Computed values

1. In4N2PAs in No. 1, S_N (site 1 of 2), substituted fraction x = 1/8: GGA-PBEsol substitution energy -2.03 eV
2. TaSn2PtSe8 in No. 156, P_Se (site 5 of 8), substituted fraction x = 1/32: rVV10 substitution energy 0.66 eV